DFT results

Ge(100)-2×1 saturated with one OH and one H per dimer (OH groups aligned on one side of the row), band of the antisymmetric Hf-N stretch of N bonded to two C and Hf (mixed with the N-C stretch of CH2 bonded to C and N; rock of CH3 bonded to N; one mode per cell) at the reacting site after the step O-H* + Hf(NEtMe)4 → O-Hf(NEtMe)3* + HNEtMe, 1.3 nm² cell; r2SCAN+rVV10 (remark: not checked against measurements; the product may have lower forms); IR intensity per cell from the dynamic dipole normal to the surface 0.2 km/mol
adsorbate-free Ru(0001), band of the symmetric Ru-C stretch of CH3 bonded to three Ru (one mode per cell) at the reacting site before the step Me* → CH2* + H* (earlier: Me is adsorbed alone), 1.0 nm² cell; r2SCAN+rVV10 (remark: not checked against measurements); IR intensity per cell from the dynamic dipole normal to the surface 0.2 km/mol
hydroxylated h-La2O3(0001) (10.0 OH nm⁻²), band of the bend of OH bonded to three La (the highest in wavenumber of 4 such; one mode per cell) at the reacting site after the step O-H* + O-HfCl3* → (O)2HfCl2* + HCl (earlier: HfCl4 binds at O-H and loses Cl as HCl), 1.2 nm² cell; DFT-PBEsol (remark: not checked against measurements; one of several forms of this termination; the product may have lower forms; rough, from few k-points); infrared band strength per cell, summed over the two in-plane axes 340 km/mol
alpha-cristobalite SiO2 (101) surface carrying 4.9 × 10¹⁴ single silanols/cm², band of the bend of OH bonded to Si (mixed with the Si-O stretch of OH bonded to Si; 2 modes per cell) at the reacting site after the step O-H* + Si(nPr)Cl3 → O-SiCl3* + C3H8, 1.6 nm² cell; DFT-PBEsol (remark: not checked against measurements; the product may have lower forms); IR intensity per cell from the dynamic dipole normal to the surface 160 km/mol
adsorbate-free Ir(111), band of the antisymmetric C-H stretch of CH3 bonded to Ir (2 modes per cell) at the reacting site before the step Me* + H* → CH4 (earlier: CH4 dissociates at a bond to H), 1.0 nm² cell; DFT-PBEsol (remark: not checked against measurements); IR intensity per cell from the dynamic dipole normal to the surface 0.0 km/mol
hydroxylated monoclinic HfO2(-111), with 2.3 terminal OH and 2.3 bridging OH per nm², band of the twist of CH2 bonded to C and Ga (mixed with the rock of CH3 bonded to C; the higher in wavenumber of 2 such; one mode per cell) at the reacting site after the step O-H* + GaEt3 → O-GaEt2* + C2H6, 1.3 nm² cell; DFT-PBEsol (remark: not checked against measurements; the product may have lower forms; rough, from few k-points); infrared band strength per cell, summed over the two in-plane axes 1.3 km/mol
bare AlN(10-10), band of the symmetric N-C stretch of CH3 bonded to N (the higher in wavenumber of 2 such; 3 modes per cell) at the reacting site after the step Hf(NMe2)4 → Hf(NMe2)3* + NMe2*, 0.9 nm² cell; DFT-PBEsol (remark: not checked against measurements; the product may have lower forms; rough, from few k-points); infrared band strength per cell, summed over the two in-plane axes 210 km/mol
Si(100)-(2×1):H with one H bonded to each Si of every dimer, band of the C-C stretch of CH bonded to two C and Hf (mixed with the bend of CH bonded to two C and Hf; C-C stretch of CH3 bonded to C; the 3rd highest in wavenumber of 3 such; one mode per cell) at the reacting site after the step Si-H* + Hf(MeCp)2Me(OMe) → Si-Hf(MeCp)2(OMe)* + CH4, 1.2 nm² cell; r2SCAN+rVV10 (remark: not checked against measurements; the product may have lower forms); IR intensity per cell from the dynamic dipole normal to the surface 0.0 km/mol
InGaZnO4 (amorphous, surface OH: 6.9 nm⁻²), band of the O-H stretch of hydrogen-bonded OH bonded to two Zn (one mode per cell) at the reacting site before the step O-SiH2(NEt2)* + H2O → O-SiH2(OH)* + HNEt2 (earlier: SiH2(NEt2)2 binds at O-H and loses NEt2 as HNEt2), 1.2 nm² cell; DFT-PBEsol (remark: not checked against measurements; one small patch, and a learned potential made the glass; rough, from few k-points); infrared band strength per cell, summed over the two in-plane axes 480 km/mol
hydroxylated α-Al2O3(0001), with 15.3 bridging OH per nm², band of the bend of OH bonded to two Al (mixed with the antisymmetric Mo-F stretch of F bonded to Mo; the 7th highest in wavenumber of 7 such; one mode per cell) at the reacting site before the step O-H* + (O)2MoF4* → (O)3MoF3* + HF (earlier: MoF6 binds at O-H and loses F as HF, then the grafted group loses F as HF to another O-H), 1.4 nm² cell; DFT-PBEsol (remark: not checked against measurements; less sure, as it couples to atoms that were held); IR intensity per cell from the dynamic dipole normal to the surface 0.0 km/mol
adsorbate-free Rh(111), band of the umbrella of CH3 bonded to C (mixed with the antisymmetric deformation of CH3 bonded to C; one mode per cell) at the reacting site before the step Et* + H* → C2H6 (earlier: C2H6 dissociates at a bond to H), 1.0 nm² cell; DFT-PBEsol (remark: not checked against measurements); IR intensity per cell from the dynamic dipole normal to the surface 3.8 km/mol
amorphous Si3N4 with 4.3 NH2 and 4.3 NH per nm², band of the antisymmetric N-H stretch of hydrogen-bonded NH2 bonded to Si (one mode per cell) at the reacting site before the step N-H* + Hf(NMe2)4 → N-Hf(NMe2)3* + HNMe2, 1.2 nm² cell; DFT-PBEsol (remark: not checked against measurements; one small patch, and a learned potential made the glass; rough, from few k-points); infrared band strength per cell, summed over the two in-plane axes 97 km/mol
adsorbate-free Al(111), band of the rock of CH3 bonded to Si (the higher in wavenumber of 2 such; one mode per cell) at the reacting site after the step SiMe3* → SiMe2* + Me* (earlier: SiMe3(NMe2) dissociates at its bond to NMe2), 1.1 nm² cell; r2SCAN+rVV10 (remark: not checked against measurements; the product may have lower forms); IR intensity per cell from the dynamic dipole normal to the surface 12 km/mol
otherwise H-covered 4H-SiC(000-1) with bilayer steps, band of the Si-H stretch of SiH3 bonded to Si (the higher in wavenumber of 2 such; one mode per cell) at the reacting site after the step SiH4(g) → SiH3* + H* (at an atom of a step's edge and the lower terrace's nearest (bare Si and bare C); with very narrow terraces), 2.6 nm² cell; r2SCAN+rVV10 (remark: not checked against measurements; the product may have lower forms); IR intensity per cell from the dynamic dipole normal to the surface 0.1 km/mol